First-principles data

- Y3Al (Pm-3m): r2SCAN formation energy -0.21 eV/atom
- BaAg₂AlSe₄ (I222): PET-MAD-S 1.6 (machine-learned potential) (remark: doubtful) formation energy -1.01 eV/atom
- Mg₄Pd₅Au₄ (C2/m): r2SCAN formation energy -0.54 eV/atom
- MgCd₃SeTe₃ (P3m1): r2SCAN formation energy -0.72 eV/atom
- AgPSe (Pnma): LDA (remark: doubtful: it includes the strain energy of another functional's geometry) formation energy 0.01 eV/atom
- Hf₄Fe (I4/m): r2SCAN+rVV10 (remark: doubtful: it includes the strain energy of another functional's geometry) formation energy 0.00 eV/atom
- PdSe (P4₂/mmc): r2SCAN+SOC (remark: doubtful: it includes the strain energy of another functional's geometry) formation energy -0.35 eV/atom
- YAl₂In₃Te₆ (C2/m): HSE06 (remark: doubtful: it includes the strain energy of another functional's geometry) formation energy -0.59 eV/atom
- Fe₂Pt₃Al (Cmmm): PBEsol formation energy -0.47 eV/atom
- Sc₃AsTe₂ (C2/c): optB88-vdW (remark: doubtful: it includes the strain energy of another functional's geometry) formation energy -1.29 eV/atom
- W₃Ta₂MoAl₂ (Pm): HSE06 formation energy -0.18 eV/atom
- In₂PAs (P4/mmm): PET-OMAD-S (machine-learned potential) formation energy -0.03 eV/atom